First-principles data

PBE predicts that a neutral Mg vacancy in MgZnO2 [R-3m] (28-atom cell) has an average outward relaxation of the first-neighbor shell around the defect of 0.188 angstrom and a largest displacement of a host atom of 0.192 angstrom.